First-principles data

| Compound | System | Theory | Remark | Mixing energy relative to isostructural CdMnCl4 and CdMnBr4 sheets [meV per atom] |
|---|---|---|---|---|
| CdMnBr3Cl | ultrathin sheet | PBE | doubtful: it includes the strain energy of another functional's geometry | 1.014 |